Computed values

| Formula | Symmetry | System | Functional | Remark | Result |
|---|---|---|---|---|---|
| LiPbYb | P-6m2, no. 187 | - | DFT-PBEsol | - | near-Fermi-level density of states (DOS, window half-width ≈ 0.2 eV) 0.367 states/eV per atom |
| AgAlMo3Ru3 | Pmm2, no. 25 | shear strain of +4.5% between the [010] and [001] directions | WC | - | near-Fermi-level density of states (DOS, window half-width ≈ 0.2 eV) 0.951 states/eV per atom |
| AuPd3 | Cmmm, no. 65 | under 3 GPa pressure | OFR2 | - | near-Fermi-level density of states (DOS, window half-width ≈ 0.2 eV) 1.442 states/eV per atom; Fermi-surface average of v_F 2.790 10⁵ m/s |
| Sn | C2/m, no. 12 | - | DFT (r2SCAN) | - | near-Fermi-level density of states (DOS, window half-width ≈ 0.2 eV) 0.042 states/eV per atom |
| Ge4Ni3Sr2Zn | P-4m2, no. 115 | - | HSE12 | - | near-Fermi-level density of states (DOS, window half-width ≈ 0.2 eV) 0.296 states/eV per atom |
| Hf2S2Se4V | P-3m1, no. 164 | ε_[0001] = -1.6%, uniaxial | r2SCAN+rVV10 | - | near-Fermi-level density of states (DOS, window half-width ≈ 0.2 eV) 0.249 states/eV per atom; spin polarisation near the Fermi level 76.16 %; maximum site-projected spin moment 1.440 Bohr magnetons; strain-induced change in total energy 0.706 meV atom⁻¹; axial stress under uniaxial loading (tensile positive) -0.610 GPa |
| CsCl-type AlPd | - | under biaxial strain of -0.8% in the (001) plane | optB88-vdW | - | near-Fermi-level density of states (DOS, window half-width ≈ 0.2 eV) 0.321 states/eV per atom; Fermi-surface average of v_F 10.48 10⁵ m/s |
| Co2NbGe2 | P4/mbm | - | hybrid DFT (HSE06) | doubtful | near-Fermi-level density of states (DOS, window half-width ≈ 0.2 eV) 0.391 states/eV per atom |
| CrCu3 | Pmmn, no. 59 | under biaxial strain of +2% in the (001) plane | DFT (LDA) | - | near-Fermi-level density of states (DOS, window half-width ≈ 0.2 eV) 0.632 states/eV per atom; maximum site-projected spin moment 3.008 Bohr magnetons |
| CSi4Sn3 | R3m, no. 160 | under 3 GPa pressure | DFT-PBEsol | - | near-Fermi-level density of states (DOS, window half-width ≈ 0.2 eV) 0.240 states/eV per atom |
| AuPb2Pt | Pmma, no. 51 | - | MS2 | - | near-Fermi-level density of states (DOS, window half-width ≈ 0.2 eV) 0.455 states/eV per atom |
| Co2Cu5Al | R-3m | +1.5% uniaxial strain along [0001] | SOGGA | - | near-Fermi-level density of states (DOS, window half-width ≈ 0.2 eV) 0.628 states/eV per atom; spin polarisation near the Fermi level -45.13 %; maximum site-projected spin moment 1.573 Bohr magnetons |
| NbRu3 | I4/mmm, no. 139 | - | DFT (r2SCAN) | - | near-Fermi-level density of states (DOS, window half-width ≈ 0.2 eV) 1.010 states/eV per atom; Fermi-surface average of v_F 4.614 10⁵ m/s |
| Co7Rh | P-6m2, no. 187 | - | BEEF-vdW | - | near-Fermi-level density of states (DOS, window half-width ≈ 0.2 eV) 0.875 states/eV per atom; spin polarisation near the Fermi level -65.19 %; maximum site-projected spin moment 1.721 Bohr magnetons |
| Ba2CoLiN | P4/mmm, no. 123 | in the unit cell of Ba2CoAgN | hybrid DFT (HSE06) | doubtful: the cells may be in different spin or electronic states, so their differences needn't come from the stated change | near-Fermi-level density of states (DOS, window half-width ≈ 0.2 eV) 0.435 states/eV per atom; stiffness matrix element C11 94.49 GPa; stiffness matrix element C12 17.16 GPa; stiffness matrix element C13 6.17 GPa; stiffness matrix element C33 -48.67 GPa; stiffness matrix element C44 6.88 GPa |
| GaSiZr4 | I422, no. 97 | - | DFT-PBEsol | - | near-Fermi-level density of states (DOS, window half-width ≈ 0.2 eV) 0.753 states/eV per atom; modulus of rigidity (Hill average) 78.01 GPa; Young's modulus (Voigt–Reuss–Hill average) 193.5 GPa; stiffness matrix element C11 197.8 GPa; stiffness matrix element C12 84.31 GPa; stiffness matrix element C13 82.30 GPa |
| CuO | Cmce, no. 64 | - | DFT (r2SCAN) | - | near-Fermi-level density of states (DOS, window half-width ≈ 0.2 eV) 0.599 states/eV per atom |
| Hf2PtNiSi4 | Pm | -0.75% biaxial strain in the (001) plane | DFT-PBEsol | - | near-Fermi-level density of states (DOS, window half-width ≈ 0.2 eV) 0.275 states/eV per atom; strain-induced change in total energy 1.119 meV atom⁻¹; avg. in-plane stress (+ = tension) -1.717 GPa |
| CdS4Sn3 | Pm-3m, no. 221 | under biaxial strain of -2.4% in the (001) plane | DFT (LDA) | - | near-Fermi-level density of states (DOS, window half-width ≈ 0.2 eV) 0.167 states/eV per atom; strain-induced change in total energy 14.94 meV atom⁻¹; avg. in-plane stress (+ = tension) -4.812 GPa |
| CaPdSnGe | R3m | - | DFT-PBEsol | - | near-Fermi-level density of states (DOS, window half-width ≈ 0.2 eV) 0.420 states/eV per atom; Fermi-surface average of v_F 5.336 10⁵ m/s |
| Fe5Pb | P-3m1, no. 164 | NM calculation | DFT (r2SCAN) | - | near-Fermi-level density of states (DOS, window half-width ≈ 0.2 eV) 1.733 states/eV per atom; ΔE relative to the FM-initialized calculation 1068 meV per Fe atom |
| L12-ordered Au3Cu | - | under biaxial strain of -2% in the (110) plane | DFT (LDA) | doubtful | near-Fermi-level density of states (DOS, window half-width ≈ 0.2 eV) 0.293 states/eV per atom; Fermi-surface average of v_F 8.568 10⁵ m/s |
| CoCuIn2Ni2 | P3m1, no. 156 | - | DFT (r2SCAN) | - | near-Fermi-level density of states (DOS, window half-width ≈ 0.2 eV) 0.441 states/eV per atom; spin polarisation near the Fermi level -10.04 %; maximum site-projected spin moment 1.469 Bohr magnetons |
| Ni8W | I4/mmm, no. 139 | ε_[100] = +2.4%, uniaxial | hybrid DFT (HSE06) | - | near-Fermi-level density of states (DOS, window half-width ≈ 0.2 eV) 0.607 states/eV per atom; strain-induced change in total energy 4.545 meV atom⁻¹; axial stress under uniaxial loading (tensile positive) 4.952 GPa |